Simulation summary

SiTe (silicon monotelluride) [Cmc2$_{1}$, no. 36]
functional: r2SCAN+D4
bulk elastic modulus: 26 GPa

Ca$_{2}$Rh$_{3}$Si$_{5}$ [C2/c, no. 15]
functional: phonons alone in r2SCAN, at 300 K
electron MFP at room temperature from r²SCAN: 4.6 nm

Cu$_{2}$CdGeS$_{4}$ (copper cadmium germanium sulfide) [I$\bar{4}$2m, no. 121]
functional: a fit to the RPA's screening (on r2SCAN's bands)
screening wave vector: 1.27 Å⁻¹

ordered inverse spinel dizinc stannate [P4$_{1}$22, no. 91]
functional: r2SCAN+rVV10
total magnetic moment per atom: 0.00 μB/atom

ZnAlSbTe [Pmc21]
functional: DFT (r2SCAN)
bulk elastic modulus: 52 GPa

ilmenite-type cadmium metagermanate
functional: hybrid DFT (HSE06)
lattice thermal conductivity along the a axis at room temperature from the Boltzmann transport equation with HSE06: 9.06 W/(m K)
b-axis lattice thermal conductivity at room temperature (HSE06, phonon BTE): 9.06 W/(m K)
phonon thermal conductivity along c at room temperature from Boltzmann transport calculations with the HSE06 hybrid functional: 6.45 W/(m K)
mean free path above which phonons carry half of the heat at room temperature (Boltzmann transport, HSE06): 48.9 nm
isotopically pure mean κ$_{L}$ at room temperature (HSE06, BTE): 8.32 W/(m K)
four-phonon scattering fraction for heat-carrying phonons at room temperature (BTE, HSE06): 7.7 %

CuAl$_{5}$S$_{8}$ [F$\bar{4}$3m, no. 216]
functional: derived from AMSET without the carriers' screening of phonons (r2SCAN's bands fitted to HSE06's, with spin-orbit coupling), and from the phonons' Boltzmann equation (r2SCAN)
ZT_max (p-type, T = 600 K, κ$_{ph}$ scaled from 300 K): 0.189

Cs2AgBiCl6 double perovskite [Fm-3m]
functional: the Bethe-Salpeter equation (on r2SCAN's bands, from G0W0's gap)
calculated excitation energy of the lowest bright exciton (using the G0W0 quasiparticle gap): 3.98 eV

Ti$_{3}$Sn$_{2}$O$_{10}$ [Cmm2, no. 35]
functional: DFT (r2SCAN)
calculated minimum direct band gap: 2.20 eV

AlSi3C3N [Pm]
functional: DFT (r2SCAN)
volume: 10.3 Å³/atom

NaBO$_{2}$ (sodium metaborate) [R$\bar{3}$c, no. 167], wavelength: 248, thickness: 2000, diameter: 50, bias: 3, gap: HSE06, bands: semilocal, hole mobility: 0.5
functional: a photodiode's simulation (drift-diffusion from r2SCAN and HSE06, with an input set by hand)
remark: with an input set by hand; for evenly absorbed light, since the calculation absorbs none
photodiode cut-off frequency: 0.07 GHz
J$_{sat}$: 11.4 A/cm²

YCo$_{2}$Ga$_{3}$ [P6/mmm, no. 191]
functional: DFT (r2SCAN)
root-mean-square band velocity at E$_{F}$: 2.16 10⁵ m/s
intraband plasma frequency for a-axis polarisation: 1.37 eV
plasma frequency along the b axis: 1.37 eV
ħω_p,c: 2.46 eV